{"formula": "KSbP2Se6", "sg": "P21, no. 4", "xc": "r²SCAN+rVV10", "remark": "without LO-TO splitting", "highest zone-center phonon frequency [cm-1]": 515}